DFT results

TaVC₂ in P-6m2 by PET-OMat-S (machine-learned potential) → elastic constant C44 119.8 GPa, Poisson's ratio (Hill) 0.352
potassium trisulfide in Cmc2₁, (001)-plane biaxial strain: +1.5% by r2SCAN+D3(BJ)-ATM → static εr 7
CaSr₃ in Pm-3m by DFT (PBE) → theoretical density 2.445 g/cm^3, average nearest-neighbor distance ⟨dNN⟩ 4.174 Å, cell parameter a 5.903 Å, average nearest-neighbor distance at the 12-coordinate Sr site 4.174 Å
Pt₄SiGe₃ in Pm by DFT (r2SCAN) → average DOS within approximately ±0.2 eV of the Fermi level 0.239 states/eV per atom
TiVO₄ in I-4m2, (110)-plane biaxial strain: +1.5% by PET-OMat-S (machine-learned potential) → volume per atom 12 Å³/atom
GaAlNP in P3m1 by DFT (PBEsol) → cell parameter a 3.500 Å, c-axis length 5.817 Å, theoretical density 3.812 g/cm^3, average nearest-neighbor distance ⟨dNN⟩ 2.035 Å, shortest Ga–neighbor distance in the first coordination shell 2.099 Å, longest Ga–neighbour distance in the first coordination sphere 2.337 Å
LiOsO3 in R-3c, +3% biaxial strain in the (10-10) plane, other dimensions held by DFT (PBEsol) → calculated band gap 0.0 eV
Sr2Ge2As3Cl3 in Cm, on the lattice of Sr2Sn2As3Cl3 by DFT (PBE) → calculated Eg (direct) 0.363 eV
HgPBr in Cm, ε_biax = +1.5% in the (001) plane, all other strains zero by DFT (LDA) → average DOS within approximately ±0.2 eV of the Fermi level 0.129 states/eV per atom, strain energy 5.098 meV/atom, direction-averaged in-plane stress σip (positive for tension) 2.177 GPa
TaV₂MoO₆ in R3, +1% strain along the [0001] axis, no transverse cell relaxation by DFT (PBEsol) → net spin moment 0.3 μB/atom
Hf₃Zr₂C₅ in C2/m, +1.6% axial strain in the [001] direction by DFT (PBE) → cell parameter a 10.97 Å, lattice constant b 3.295 Å, c-axis length 8.221 Å, theoretical density 10.04 g/cm^3, average nearest-neighbor distance ⟨dNN⟩ 2.335 Å, shortest C–neighbor distance in the first coordination shell 2.332 Å
ScInAl2O6 in R3 by DFT (PBEsol) → compression modulus 186 GPa
InAlAsP in Pmn2₁ by PBE+D3(BJ) → calculated band gap 1.3 eV
LiMgIn₂ in F-43m, under 1.5 GPa pressure by DFT (PBEsol) → cell parameter a 6.965 Å, theoretical density 5.130 g/cm^3, average nearest-neighbor distance ⟨dNN⟩ 3.016 Å, shortest Mg–neighbor distance in the first coordination shell 3.016 Å, longest Mg–neighbour distance in the first coordination sphere 3.016 Å, relative change in volume ΔV/V0 -3.628 %
InBN₂ in R3m, under 5 GPa pressure by DFT (PBEsol) → relative change in volume ΔV/V0 -2.683 %
Al₂AsSb in P-4m2 by DFT (PBE) → ΔHf -0.3 eV/atom
Ga₂SSe₂ in P3m1, under 3 GPa pressure by PBE+D3(BJ) → cell parameter a 3.617 Å, c-axis length 8.636 Å, theoretical density 5.590 g/cm^3, average nearest-neighbor distance ⟨dNN⟩ 2.478 Å
MnBi2Te4 in R-3m by optB88-vdW → ΔHf -0.2 eV/atom
anatase-type zirconium dioxide, (110)-plane biaxial strain: -3% by DFT (r2SCAN) → average electron effective mass 0.62 m₀
Ga2SeTe2, sheet by DFT (PBEsol) → work function 5.1 eV
Na₃AgS₂ in Ibam, (001)-plane biaxial strain: +1% by SevenNet-l3i5 (machine-learned potential) → strain energy 0.665 meV/atom, direction-averaged in-plane stress σip (positive for tension) 0.448 GPa
Ru₃Ir in Pmm2 by DFT (PBEsol) (remark: doubtful) → Fermi velocity averaged over the Fermi surface 5.519 10⁵ m/s
InGa₂BN₄ in P3m1 by DFT (r2SCAN) → ΔHf -0.3 eV/atom
CrFeO₃ in R-3 by DFT (r2SCAN) → net spin moment 0.4 μB/atom